With r2SCAN, we obtain for NOZn$_{2}$Zr$_{4}$ (Amm2) an average bond length from N to its 6 closest atoms of 2.255 Å.

With r2SCAN, we obtain for PdAg5 (Cmmm) a unit-cell parameter a of 4.129 Å, a cell parameter along the b axis of 11.94 Å and a unit-cell parameter c of 4.094 Å.

With PBEsol, we obtain for Te substituting for Sb in InGaPSb (P3m1) (1 in 9) (remark: doubtful) a substitution energy E$_{sub}$ of 0.05 eV.

With HISS, we obtain for PS$_{3}$Tl (110) (Immm) (20.5 Å thin film) (remark: doubtful: the k-points may have missed a band edge, or a crossing of bands) an ionisation energy of 6.70 eV.

With r2SCAN, we obtain for Al$_{10}$Co$_{4}$TaTi (C2/m) an average bond length from Ti to its 12 closest atoms of 2.691 Å and an average bond length from Ta to its 12 closest atoms of 2.700 Å.

Calculations on CF$_{2}$N$_{2}$Sr$_{2}$ (10$\bar{1}$1) (P$\bar{3}$m1) (9.6 Å thin film) with HSE06 yield a calculated E$_{g}$ of 4.41 eV.

With r2SCAN, we obtain for PdPt$_{3}$Sc$_{2}$Zn$_{3}$ (Cm) a 589 nm reflectivity of 57.55 %, an index of refraction n for 589 nm light of 2.732, a 589 nm extinction coefficient of 3.438, an index of refraction n for 193 nm light of 1.532 and a 193 nm extinction coefficient of 2.144.

Calculations on a neutral Ti-on-Te antisite in TiTe (P4/nmm) (32-atom cell) with BEEF-vdW yield an electronic density of states near the Fermi level (within about 0.4 eV) of 0.799 states/eV per atom.

With MACE-MPA-0 (machine-learned potential), we obtain for Ni substituting for P (Ni$_\text{P}$) (site 3 of 4) in monoclinic zinc diphosphide (1 of 16 replaced) a substitution energy E$_{sub}$ of 1.68 eV.

Calculations on Cs3HSe2O8 (C2/m) with HSE06 yield a calculated widest gap in the density of states around E$_{F}$ of 6.106 eV and a calculated E$_{LUMO}$ − E$_{HOMO}$ of 6.106 eV.

Calculations on Ir substituting for Ru (next to 3 Pt and 9 Ru) in Ru5Pt (P-62m) (1 in 30) with r2SCAN yield an electronic density of states near the Fermi level (within about 0.4 eV) of 0.924 states/eV per atom.

Calculations on a 2D slab of Br$_{6}$Ge$_{2}$Pb (C2/m) (2 layers thick) with r²SCAN+rVV10 yield an ionisation energy of 6.77 eV.